First-principles data

When CoZr₆Cl₁₅ (Im3̄m) (start: r²SCAN) is calculated with G0W0@r2SCAN, the minimum over k of Ec(k) − Ev(k) in r2SCAN-based G0W0 is 2.40 eV and the G₀W₀/r²SCAN gap difference Eg(direct) − Eg(fundamental) is 0.00 eV.
We ran G0W0@r2SCAN on CdIn3AsTe4 (P1) (start: r²SCAN) and found that its minimum over k of Ec(k) − Ev(k) in r2SCAN-based G0W0 is 1.53 eV and its G₀W₀/r²SCAN gap difference Eg(direct) − Eg(fundamental) is 0.00 eV.